Computed values

- gas-phase reaction AsH2(NHtBu) → AsH + tBuNH2: transition-state theory on ωB97M-V//PBE0-D3(BJ) (remark: not checked against measurements; the products need a change of spin) log10 k∞ (s⁻¹) at 200 °C -7.5, log10 k∞ (s⁻¹) at 300 °C -3.9, log10 k∞ (s⁻¹) at 400 °C -1.3
- OH-terminated amorphous HfO₂ (6.7 OH nm⁻²), N atom (in C8H25N4Sn; bonded to 2 C and Sn) of reacted Sn(NMe2)4 (turned into C8H25N4Sn (with H from the slab, on Hf and O)), coverage 0.84 per nm²: HSE06 ΔSCF on r2SCAN+rVV10 geometries (remark: not checked against measurements; one small patch, and a learned potential made the glass; other products may be lower) N 1s BE shift vs. N bonded to 2 C and Sn in Sn(NMe2)4(g) -0.86 eV
- the reaction BCl2* → BCl* + Cl* on Ni(111): rev-vdW-DF2 (remark: not checked against measurements) reaction energy with each species adsorbed separately -0.95 eV
- wurtzite ZnO [P6₃mc, hexagonal], Ni incorporated on the Zn sublattice, charge +1, spin 3/2, about C3v symmetry, nucleus: Ni with 4 O at 1.86 to 1.87 Å, part of the defect and with the most spin: r2SCAN on HSE06 geometries (remark: not checked against measurements) nuclear quadrupole coupling constant e²qQ/h of ⁶¹Ni -1.00 MHz